According to DFT (r2SCAN), a nitrogen atom occupying a sulfur lattice site (N_S) in orthorhombic ordered CdS0.25Se0.5Te0.25 [Amm2] (1 in 4) has a lattice parameter along the a axis of 4.243 Å, a b lattice parameter of 8.720 Å, a length of lattice vector c of 12.34 Å, an avg. dopant–NN distance (4 neighbors) of 2.178 Å and a volumetric strain based on volume per atom of -3.096 %.

According to DFT-PBEsol, cubic TiSrO3 has a lattice parameter along the a axis of 3.891 Å. Measurements on it find a = 3.905 Å (cubic perovskite, bulk).

According to DFT (r2SCAN), tetragonal ZrTiCrN3 [I4mm] has a lattice parameter along the a axis of 3.109 Å, a length of lattice vector c of 12.94 Å, a mass density of 6.192 g/cm^3, a ⟨d_NN⟩ of 2.060 Å and a minimum atomic pair distance r_min of 1.973 Å.

According to DFT (r2SCAN), cubic BiAu4Ba [F-43m] has a lattice parameter along the a axis of 8.213 Å.

At the DFT (r2SCAN) level, hexagonal RuY8 [P-62m] shows a lattice parameter along the a axis of 9.080 Å and a length of lattice vector c of 3.784 Å.

According to DFT (r2SCAN), a zirconium atom occupying a calcium lattice site (Zr_Ca) in rhombohedral AlAu2Ca [R-3m] (1 in 8) has a lattice parameter along the a axis of 4.459 Å, a length of lattice vector c of 14.55 Å, an avg. dopant–NN distance (14 neighbors) of 3.214 Å and a volumetric strain based on volume per atom of -3.644 %.

According to DFT (r2SCAN), Rh substituting for In in TlSe-type InGaTe2 [I4/mcm] (1 in 8) has a lattice parameter along the a axis of 8.397 Å, a length of lattice vector c of 6.782 Å and a volumetric strain based on volume per atom of -3.465 %.

At the DFT (r2SCAN) level, a bromine atom occupying a tellurium lattice site (Br_Te) (next to 3 Ca, 1 La and 2 Y) in rhombohedral Y3LaCa4Te8 [R-3m] (1 in 16) shows a lattice parameter along the a axis of 8.828 Å, a length of lattice vector c of 22.05 Å, an avg. dopant–NN distance (6 neighbors) of 3.254 Å and a volumetric strain based on volume per atom of -0.535 %.